Computed values

Al3VO6 (001) in Pna21 by r2SCAN+U (remark: may be polar) → E_surf 1.79 J/m²
YCo2P2 in I4/mmm, (103) surface by r²SCAN → E_surf 1.38 J/m²
PtGe3O8 (110) in P-421m by r²SCAN → E_surf 1.27 J/m²
Ca4NiAu7 in Pm, (102) surface, no spin by r²SCAN → E_surf 0.89 J/m²
Ca4Y2WO8F4 (2-10) in P-1 by r2SCAN+rVV10 → E_surf 0.94 J/m²
LaY3Hf2Ta2N10 (100) in P1 by r²SCAN → E_surf 1.60 J/m²
BaMg2N2 (10-10) in P-3m1 by r2SCAN+rVV10 → E_surf 0.94 J/m²
LaZr2N3 (10-12) in P-3m1 by r²SCAN → E_surf 1.29 J/m²
Al3BN4 (10-1) in Cm by r2SCAN+rVV10 → E_surf 2.24 J/m²
TiTa2Fe2CoAs3 (051) in Imm2, spin-unpolarized by r²SCAN (remark: may be polar) → E_surf 2.33 J/m²
Li3La3RuPd2 (10-11) in P-62m by r2SCAN+rVV10 → E_surf 0.91 J/m²
Zn2Ti3Ta2O13 (01-1) in P-1 by r²SCAN → E_surf 1.07 J/m²